Simulation summary

[WC] GaAlNSb [Pmm2]: average DOS within approximately ±0.2 eV of the Fermi level = 0.309 states/eV per atom, average electron speed at the Fermi level = 7.624 10⁵ m/s
[GGA-PBE] trigonal Pd2 Si3 [P-3m1, no. 164]: average DOS within approximately ±0.2 eV of the Fermi level = 0.479 states/eV per atom
[GGA-PBEsol] orthorhombic C1 N2 V1 Zr2 [Immm, no. 71]: average DOS within approximately ±0.2 eV of the Fermi level = 0.495 states/eV per atom, highest spin moment of any atom = 0.000 Bohr magnetons
[GGA-PBEsol] hexagonal La1 Pb2 Ru3 [P6/mmm, no. 191], at 1.5 GPa: average DOS within approximately ±0.2 eV of the Fermi level = 1.130 states/eV per atom, spin polarization P close to the Fermi level = -12.61 %, highest spin moment of any atom = 0.201 Bohr magnetons